Calculated properties

CaYGa2Al2 in P-3m1, #164 was studied in DFT-r2SCAN, where its EFG Vzz (Ga) equals 4.15 ×10²¹ V/m², its electric field gradient asymmetry η at the gallium nucleus equals 0.00, its Ga quadrupolar coupling magnitude equals 17.2 MHz, its Ga NQR frequency ν_NQR (highest line) equals 8.59 MHz, its EFG Vzz (Al) equals 1.25 ×10²¹ V/m² and its electric field gradient asymmetry η at the aluminum nucleus equals 0.00.
Sr3AgF7 in Cmcm, #63 was studied in DFT-r2SCAN, where its EFG Vzz (Ag) equals 10.5 ×10²¹ V/m² and its electric field gradient asymmetry η at the silver nucleus equals 0.85.
Within DFT-r2SCAN, La5Fe3Ga2 in I213 is found to have an EFG Vzz (Fe) of 6.81 ×10²¹ V/m², an electric field gradient asymmetry η at the iron nucleus of 0.30, an EFG Vzz (Ga) of 4.94 ×10²¹ V/m², an electric field gradient asymmetry η at the gallium nucleus of 0.27, a Ga quadrupolar coupling magnitude of 20.4 MHz and a Ga NQR frequency ν_NQR (highest line) of 10.3 MHz.
Within DFT-r2SCAN, Ag3Bi3NpS8 in R-3m, #166 is found to have an EFG Vzz (Ag) of -1.35 ×10²¹ V/m², an electric field gradient asymmetry η at the silver nucleus of 0.64, an EFG Vzz (Bi) of -3.78 ×10²¹ V/m², an electric field gradient asymmetry η at the bismuth nucleus of 0.37, a Bi quadrupolar coupling magnitude of 38.6 MHz and a Bi NQR frequency ν_NQR (highest line) of 6.35 MHz.
Within DFT-r2SCAN, Ca2ScRh5Ge2 in P4/mbm is found to have an EFG Vzz (Ca) of 2.13 ×10²¹ V/m², an electric field gradient asymmetry η at the calcium nucleus of 0.62, a Ca quadrupolar coupling magnitude of 2.10 MHz, a Ca NQR frequency ν_NQR (highest line) of 0.432 MHz, an EFG Vzz (Sc) of -0.26 ×10²¹ V/m² and an electric field gradient asymmetry η at the scandium nucleus of 0.00.
Within DFT-r2SCAN, Ca3Cd2In in Cmmm, #65 is found to have an EFG Vzz (Cd) of -1.94 ×10²¹ V/m², an electric field gradient asymmetry η at the cadmium nucleus of 0.22, an EFG Vzz (In) of 2.97 ×10²¹ V/m², an electric field gradient asymmetry η at the indium nucleus of 0.03, an In quadrupolar coupling magnitude of 55.4 MHz and an In NQR frequency ν_NQR (highest line) of 9.24 MHz.
La6ON5 in C2/m, #12 was studied in DFT-r2SCAN, where its EFG Vzz (O) equals 0.13 ×10²¹ V/m², its electric field gradient asymmetry η at the oxygen nucleus equals 0.40, its O quadrupolar coupling magnitude equals 0.082 MHz and its O NQR frequency ν_NQR (highest line) equals 0.024 MHz.
Within DFT-r2SCAN, K2PbCr2O8 in R-3m, #166 is found to have an EFG Vzz (Cr) of 0.70 ×10²¹ V/m², an electric field gradient asymmetry η at the chromium nucleus of 0.00, a Cr quadrupolar coupling magnitude of 2.55 MHz and a Cr NQR frequency ν_NQR (highest line) of 1.27 MHz.
K3Sr(CO3)(PO4) in P21/m, #11 was studied in DFT-r2SCAN, where its EFG Vzz (Sr) equals 6.13 ×10²¹ V/m², its electric field gradient asymmetry η at the strontium nucleus equals 0.40, its Sr quadrupolar coupling magnitude equals 45.2 MHz, its Sr NQR frequency ν_NQR (highest line) equals 7.44 MHz, its EFG Vzz (C) equals 3.10 ×10²¹ V/m² and its electric field gradient asymmetry η at the carbon nucleus equals 0.04.
Within r2SCAN+U, paramontroseite VO2 is found to have an EFG Vzz (V) of 3.27 ×10²¹ V/m², an electric field gradient asymmetry η at the vanadium nucleus of 0.16, a V quadrupolar coupling magnitude of 4.11 MHz and a V NQR frequency ν_NQR (highest line) of 0.878 MHz.
Hg2Zn2OF6 in Fd-3m was studied in DFT-r2SCAN, where its EFG Vzz (Zn) equals 2.37 ×10²¹ V/m², its electric field gradient asymmetry η at the zinc nucleus equals 0.00, its Zn quadrupolar coupling magnitude equals 6.98 MHz, its Zn NQR frequency ν_NQR (highest line) equals 2.09 MHz, its EFG Vzz (O) equals 0.00 ×10²¹ V/m² and its EFG Vzz (F) equals 4.18 ×10²¹ V/m².
NiInTaSe3 in P21/m, #11 was studied in DFT-r2SCAN, where its EFG Vzz (Ni) equals 2.41 ×10²¹ V/m², its electric field gradient asymmetry η at the nickel nucleus equals 0.11, its Ni quadrupolar coupling magnitude equals 9.46 MHz, its Ni NQR frequency ν_NQR (highest line) equals 4.74 MHz, its EFG Vzz (In) equals -3.94 ×10²¹ V/m² and its electric field gradient asymmetry η at the indium nucleus equals 0.87.